{"compound": "interstitial H in amorphous In-Ga oxide (In:Ga = 2:1)", "method": "r²SCAN", "remark": "a learned potential made the glass; probably too shallow; leaves out levels buried in the valence band", "σ of the occupied KS level of H over sites, charge -1 [eV]": 0.15}